First-principles data

BeGeP2 (I-42d) was studied in evGW0, where its theoretical band gap equals 1.89 eV. Ho2CF2 (P-3m1) was studied in the Bethe-Salpeter equation for an X-ray absorption spectrum (on r²SCAN's bands), where its cross-section at the first peak of the C K edge by the Bethe-Salpeter equation equals 2.37 Mb.